First-principles data

According to rev-vdW-DF2, the reaction RhCl3* + Si* → RhCl2* + SiCl* on Rh(111) precovered with 9.9 Si per nm² (cell cross-section 1.01 nm^2) (remark: this method missed its lab check on clean surfaces' barriers; a bond is so stretched that an adsorbate may be little more than its pieces; it may split as it lands) has an activation barrier from reactants adsorbed at infinite separation of 0.51 eV. According to DD-PBE0 on HSE06 geometries, a complex of a Si-on-Ga substitution and a Ga vacancy (Si_Ga–V_Ga) in cubic gallium arsenide (charge -1, spin 1/2, about C1 symmetry, nucleus: As with 4 Ga at 2.45 to 2.47 Å, 4.09 Å from the atom with the most spin) has a quadrupole coupling constant e²qQ/h of ⁷⁵As of 9.64 MHz and a Voronoi atomic spin population ρ of 0.034 electrons. At the HSE06 level, a complex of a W-on-Hf substitution and an Y-on-Hf substitution (W_Hf–Y_Hf) in HfZrO4 (HZO) (Pc, No. 7) (alloy with ordered site occupancies, energetically preferred defect structure taken separately for each charge) (remark: the supercell may bias an open shell's anisotropy; its two charges lie on unlike sites or axes; not checked against measurements) shows a Fermi level above E_V at which the stable charge state changes between 0 and -1, for a hydrostatic volume change of -1.5% of 3.739 eV, a Fermi level above E_V at which the stable charge state changes between 0 and -1, for a hydrostatic volume change of +1.5% of 3.654 eV, a defect level E(0/-1) − E_v, (001) biaxial strain of -2% of 3.780 eV, a (0/-1) charge transition level above the VBM at -1% strain under uniaxial stress along [100] of 3.676 eV and a (0/-1) charge transition level above the VBM at +1% strain under uniaxial stress along [100] of 3.705 eV. According to PBEsol on HSE06 geometries, a complex of a substitutional Au impurity and Na at an interstitial site (Au_Si–Na_i) in diamond cubic silicon (Fd-3m, No. 227) (charge +1, spin 1/2, about Cs symmetry, nucleus: Si with 4 Si at 2.33 to 2.36 Å, 2.33 Å from the atom with the most spin, mean of 2 alike) (remark: the ground state is unsure; the isotropic part lacks core polarization) has an A_iso(²⁹Si) of -6.51 MHz and a ²⁹Si dipolar hyperfine coupling T (A∥ = a_iso + 2T) of -3.65 MHz. At the LAK on r2SCAN geometries level, a Ga atom (bonded to 4 O; 3.31 Å from the defect) at an O vacancy holding one H (charge +1; as H on metal; the missing O was bonded to 2 Ga and 2 Zn; nearest metals Ga at 1.7 Å, Ga at 2.2 Å, Zn at 2.5 Å, Zn at 2.5 Å and Zn at 2.9 Å) in a-GaZnO (Ga:Zn = 2:1) (remark: such values missed their lab check; a learned potential made the glass) shows a C_Q(⁷¹Ga) of 14.1 MHz. According to r²SCAN, a complex of an Al-on-La substitution and a Zr-on-La substitution (Al_La–Zr_La) in hexagonal lanthanum oxide (P-3m1, No. 164) (charge -1, C1 symmetry, local vibrational mode: the 4th highest of 4 found about its light atoms, mainly a stretch of O-Al) (remark: its lab check passed, but had no case like this) has an ω_harm of 599 cm^-1 and an ω_harm (¹⁶O→¹⁸O, one O at 1.82 Å from defect Al) of 583 cm^-1. At the r2SCAN-D4//ωB97X-D3(BJ) level, the gas-phase dissociative electron attachment e⁻ + W(CO)4(py) → W(CO)3(py)⁻ + CO (py: pyridine) (remark: not checked against measurements) shows a thermodynamic threshold (T = 0 K) of 0.11 eV. According to r2SCAN on HSE06 geometries, a complex of a N-on-O substitution and Cu at an interstitial site (N_O–Cu_i) in monoclinic hafnium oxide (P21/c, No. 14) (charge +1, spin 1/2, on the O site with 3 Hf at a mean 2.08 Å, about C1 symmetry, nucleus: N with 1 Cu at 1.90 Å and 3 Hf at 2.09 to 2.14 Å, part of the defect, 1.9 Å from the atom with the most spin) has a C_Q(¹⁴N) of 3.03 MHz and a Voronoi atomic spin population ρ of 0.162 electrons. According to PBEsol, GaN, layered hexagonal, buckling suppressed by constraint, cation-site dopants Be (16.7%) and Zr (16.7%) (zero stress, one Ga32Be8Zr8N48 special quasirandom structure (SQS)) (remark: not checked against measurements) has an energy relative to the wurtzite phase of 272.8 meV per formula unit. According to HSE06 ΔSCF on r2SCAN geometries, a Ga atom (neighbours O at 1.91, 1.93, 2.05, 2.10 and 2.12 Å; H at 1.76 Å; nearest metal Ga at 2.99 Å; 1.76 Å from the defect) at an O vacancy with one H 3.6 Å away (charge -1; as H on metal; the missing O was bonded to 2 In and 1 Ga; the metals nearest to the vacant site are Zn at 1.5 Å, In at 1.9 Å, Zn at 2.1 Å, Zn at 2.6 Å and Ga at 3.0 Å) in a-InGaZnO4 (cooling rate 270 K/ps) (remark: not checked against measurements; a learned potential made the glass; metals trap two of the electrons, and in HSE06 such forms are almost never as stable as charge +1; includes a lasting rearrangement of the glass; without the cell's charged background, about 0.2 eV higher per unit of positive charge) has a Ga 2p XPS binding energy shift vs. the mean over Ga atoms in the defect-free film of 0.01 eV. According to PBEsol ΔSCF on r2SCAN+rVV10 geometries, an S atom (bonded to C and Si of the surface) of reacted atomic S (turned into CH3S (with CH3 from the slab, on Si)) on α-cristobalite SiO2(101) with 2.4 OSiMe3 and 2.4 OH per nm² (coverage 0.61 per nm²) (remark: its lab check passed, but had no case like this; one of several forms of this termination; other products may be lower) has a S 2p3/2 core-level binding energy (CLBE, from the surface's pre-adsorption vacuum level, aligned to one measured peak) of 167.23 eV. At the PBEsol on HSE06 geometries level, Mg on In's site next to Mg on In's site in bixbyite In2O3 (Ia-3) (charge -1, spin 1/2, on the In site with 6 O at a mean 2.18 Å and the In site with 6 O at a mean 2.19 Å, about C1 symmetry, nucleus: Mg with 6 O at 2.10 to 2.18 Å, part of the defect, 2.1 Å from the atom with the most spin) (remark: this charge is never the stable one) shows a Voronoi atomic spin population ρ of -0.006 electrons. At the PBEsol level, O GB diffusion in fcc Ir (along the Σ7 (321)[-111] symmetric tilt GB) (remark: the same calculation in r2SCAN missed its lab check) shows a ΔE for moving the solute from its most stable bulk Ir site to the segregation site (negative = downhill) of -1.32 eV. According to r2SCAN with half a core hole, an O atom (of a hydroxyl; neighbours Ga at 1.95 Å (which has 5 O), Zn at 1.97 Å (4 O); H at 0.990 Å; 0.99 Å from the defect) at interstitial H (charge +1; as a hydroxyl; nearest metals Zn at 2.2 Å, Zn at 2.6 Å, Ga at 2.7 Å, Ga at 2.8 Å and In at 2.9 Å) in non-crystalline In–Ga–Zn oxide with [In]:[Ga]:[Zn] = 1:2:1 (smeared by 1 eV, energy axis anchored to the peak position measured for ZnO) (remark: not checked against measurements; a learned potential made the glass) has an O K-edge σ_abs at peak 1 of 3 of 0.89 Mb, a maximum cross-section σ_max of O K-edge absorption peak 2 of 3 of 1.30 Mb and a photoabsorption cross-section σ at the 3rd of 3 O K-edge peaks of 1.19 Mb. At the r2SCAN+rVV10 level, the band of the umbrella of CH3 bonded to Si (3 modes per cell) at the reacting site after the step N-H* + SiMe3(NMe2) → N-SiMe3* + HNMe2 on GaN(10-10), with one NH2 on each top Ga and one H on each top N (1.0 nm² cell) (remark: not checked against measurements; the product may have lower forms) shows an infrared intensity per cell for polarization perpendicular to the surface of 18 km/mol. According to r²SCAN, Cu-for-Ni substitution at the Σ5 (210)[001] STGB of fluorite NiSi2 (one impurity atom per 1.30 nm²) (remark: not checked against measurements) has a lowest segregation energy, referenced to a substitutional site in bulk NiSi2 (negative values favour segregation) of -1.27 eV. At the r2SCAN+rVV10 level, an F atom (bonded to B, and to Zr of the surface; one of 2 alike) of intact adsorbed BF3 on bare monoclinic ZrO2(-111) (coverage 0.75 per nm²) shows a fluorine–boron bond length of 1.47 Å, a r(F_ads–Zr_surf) of 2.32 Å and a height above the topmost non-hydrogen atom of the adsorbate-free surface of 1.2 Å. According to PBEsol, the band of the Hf-O stretch of OH bonded to Hf (mixed with the motion of the slab's own bonds; 3 modes per cell) at the reacting site before the step O-H* + O-Hf(OH)3* → (O)2Hf(OH)2* + H2O (earlier: HfCl4 binds at O-H and loses Cl as HCl, then H2O replaces the grafted group's Cl with OH, releasing HCl (three times)) on hydroxyl-terminated α-Al2O3(0001) (15.3 μ-OH/nm²) (supercell cross-section 1.4 nm²) (remark: not checked against measurements; less sure, as it couples to atoms that were held; rough, from few k-points) has an IR band intensity per simulation cell (sum over both field directions parallel to the surface) of 150 km/mol. At the r2SCAN + T-matrix and Boltzmann transport level, Sb on Zn's site in wurtzite ZnO (P63mc) (charge +2, 1 unpaired electron, no free-carrier scattering, 1e20 defects/cm³) (remark: this method missed its lab check on dopants that give free carriers; the defect's scattering is probably a little low; leaves out scattering by the defect's spin or reorientation) shows a mean inverse phonon lifetime at 1.5 THz from defect-induced force-constant changes alone of 310 ns⁻¹, a mean inverse phonon lifetime at 2 THz from defect-induced force-constant changes alone of 110 ns⁻¹, a mean inverse phonon lifetime at 3 THz from defect-induced force-constant changes alone of 69 ns⁻¹ and a mean inverse phonon lifetime at 4 THz from defect-induced force-constant changes alone of 59 ns⁻¹. At the harmonic transition-state theory on rev-vdW-DF2 level, the reaction Cu(Me-amd)* → Cu(CH3NC(CH3)NCH2)* + H* on Al-terminated θ-CuAl2(001) precovered with 2.2 Me-amd per nm² (1.83 nm² cell, Me-amd: N,N'-dimethylacetamidinate) (remark: this method missed its lab check on clean surfaces' barriers; the layer has a lower arrangement that the search missed; the surface itself rearranges; the layer rearranges into a higher form than its reference, and a lower one may exist; any barrier to entering the layer is left out; may be too fast, as any rise to the separated fragments isn't counted) shows a log10 of the reactive uptake coefficient at 300 °C, excluding site blocking by the layer of 0.0. At the r2SCAN+rVV10 level, the reaction Ge-O + HCl → Ge-Cl + H-O of one molecule with one Ge-O bond in GeO2 in the amorphous state (one representative site, d(Ge–O) = 1.75 Å, ∠Ge–O–Ge = 126°, attacked Ge bound to 4 O, leaving O to 2 Ge) (remark: this method missed its lab check on reaction energies; a learned potential made the glass) shows a Gibbs free energy of reaction at 25 °C with each gas at 1 bar of 0.96 eV, a Gibbs free energy of reaction at 400 °C with each gas at 1 bar of 1.49 eV and a Gibbs free energy of reaction at 900 °C with each gas at 1 bar of 2.16 eV. At the HSE06 + transition-state theory with r2SCAN prefactors level, interstitial H in amorphous In-Ge oxide (In:Ge = 5:1) (155-atom sample no. 2) (remark: a learned potential made the glass; the activation energy is too high, to judge by measurements on In-Ga-Zn oxides; corrected for the glass's own relaxation) shows an Arrhenius activation energy of the defect diffusivity (q = +1, 100–400 °C) of 1.31 eV and a log10 of the diffusion pre-exponential factor D_0 in cm²/s, charge state +1, 100 to 400 °C of -2.0. According to rev-vdW-DF2, the loss of one H atom from adsorbed RuH(PF3)4 to the Ru(0001) surface, leaving Ru(PF3)4* and H* has an imaginary frequency of the transition state (magnitude, rigid slab) of 414 cm^-1 and a ZPVE correction to the forward barrier height of -0.02 eV. According to transition-state theory with Eckart tunneling on CCSD(T)//ωB97X-D3(BJ), the reaction of SiHCl3 with CH3SH to form SiCl3SCH3 and H2 in the gas phase (remark: the same calculation in ωB97M-V missed its lab check on rates) has a log10(k_∞/cm³ molecule⁻¹ s⁻¹) at 100 °C of -40.8, a log10(k_∞/cm³ molecule⁻¹ s⁻¹) at 200 °C of -35.4, a log10(k_∞/cm³ molecule⁻¹ s⁻¹) at 300 °C of -31.7 and a log10(k_∞/cm³ molecule⁻¹ s⁻¹) at 400 °C of -29.1. At the HSE06 level, a complex of an Al-on-Si substitution and an O-on-C substitution (Al_Si–O_C) in 4H-silicon carbide (P63mc, No. 186) (lowest-energy configuration for each charge state) (remark: not checked against measurements) shows a (0/-1) defect level above the top of the valence band of 2.88 eV, a rate of change with pressure of E_T − E_V for the (0/-1) level of 8 meV/GPa and a pressure coefficient of the (0/-1) transition level relative to the conduction band, as depth below the CBM of -6 meV/GPa. According to r²SCAN, an O atom (bonded to 2 In and 1 Ga; 2.74 Å from the defect) at interstitial H (charge -1; as H on metal; nearest metals In at 1.7 Å, Ga at 2.4 Å, Ga at 2.9 Å, In at 2.9 Å and In at 3.2 Å) in non-crystalline In–Ga–Zn oxide with [In]:[Ga]:[Zn] = 3:1:1 (remark: such values missed their lab check; a learned potential made the glass; usually not the lowest form at this charge) has a nuclear quadrupole coupling constant C_Q of ¹⁷O of -3.28 MHz and a quadrupolar asymmetry of 0.84. At the r2SCAN-D4//ωB97X-D3(BJ) level, the gas-phase ion-pair formation e⁻ + As(OH)(OiPr)2 → As(OH)(OiPr)⁻ + OiPr⁺ (rearranged) + e⁻ (remark: not checked against measurements) shows a thermodynamic threshold (T = 0 K) of 8.13 eV. According to r2SCAN on HSE06 geometries, a complex of a Si-on-Y substitution and H at an interstitial site (Si_Y–H_i) in C-type yttrium oxide (charge +1, spin 1/2, on the Y site with 6 O at a mean 2.28 Å, about C1 symmetry, nucleus: O with 1 Si at 1.67 Å and 3 Y at 2.36 to 2.54 Å, 1.67 Å from the atom with the most spin) (remark: this charge is never the stable one) has a ¹⁷O quadrupolar coupling constant C_Q of -2.91 MHz and a Voronoi atomic spin population ρ of 0.065 electrons. At the ωB97M-V//ωB97X-D3(BJ) level, the gas-phase reaction Ru(cyclo[CHCHCHCHN])(EtCp) + Si(NH2)4 → Ru(cyclo[CHCHCHCHN])(NHSi(NH2)3) + EtCpH (second reactant: a molecular model of an amino group; surface modeled: silicon nitride; EtCpH: 1-ethylcyclopentadiene) (remark: another of the model's groups binds in the highest saddle, which may lie too low) shows a κ_Eck at 100 °C for the highest-lying TS of 1, a κ_Eck at 200 °C for the highest-lying TS of 1, a κ_Eck at 300 °C for the highest-lying TS of 1 and a κ_Eck at 400 °C for the highest-lying TS of 1. According to HSE06 (relaxed in HSE06) + transition-state theory with r2SCAN prefactors, F interstitial in an amorphous In-Ga mixed oxide (In:Ga = 1:2 by moles of metal) (averaged over sites) (remark: a learned potential made the glass; not checked against measurements; a lower hop is often missed; one hop doesn't show how mobile it is) has a log₁₀(k/s⁻¹) for the lowest-barrier F hop to another site, q = -1, 100 °C of -1.6, a log₁₀(k/s⁻¹) for the lowest-barrier F hop to another site, q = -1, 250 °C of 2.6 and a log₁₀(k/s⁻¹) for the lowest-barrier F hop to another site, q = -1, 400 °C of 4.9. At the r2SCAN+rVV10 level, a bilayer of HfSSe (S-Hf-Se from the bottom) in AbC CaB stacking (sites lettered from the bottom, anions in capitals) (remark: not checked against measurements) shows a relative energy with respect to AbC AbC stacking of 76.38 meV per unit cell, a spacing of the atomic planes bounding the van der Waals gap of 3.668 Å and an electrostatic potential step Δφ across the slab (vacuum above minus below) of -107.9 mV. At the rev-vdW-DF2 level, an ordered monolayer of the carboxylic acid C11H5F17O2 (R-COOH → RCOO* + H*, R = 1H,1H,2H,2H-perfluorodecyl, H* on a surface anion) on bare tetragonal SrTiO3(001), TiO2-ended (coverage 2.2 molecules nm⁻², 2 per surface cell) (remark: this kind of calculation missed its lab check) shows a monolayer thickness d between the uppermost atoms of the uncoated substrate and of the molecules, neglecting H of 10.6 Å.